First-principles data

1. HfAlB4 in P6/mmm: r2SCAN Drude plasma energy ħΩ_p 5.78 eV, √⟨v_F²⟩ 7.40 ×10⁵ m/s, interconnect figure of merit ρλ 12.3 ×10⁻¹⁶ Ω m², minimum plasma frequency 5.72 eV, maximum Drude plasma frequency 5.89 eV, ρ × λ (best axis) 12.0 ×10⁻¹⁶ Ω m²